Computed values

crystal, space group, functional, formation energy [eV per atom]
NaAlSi2N4, I-4, r2SCAN meta-GGA, -1.13